Formula; Case; Functional; Remark; Segregation energy from the film's middle (negative if favorable) [eV per Dy]
a free-standing (-111) film of 6 cation layers cut from monoclinic (P21/c) HfO2; bare, doped with 2 Dy for Hf and 1 O vacancy per 44 Å² cell, dopants in the second cation layer; r2SCAN+rVV10; this method missed its lab check; -0.316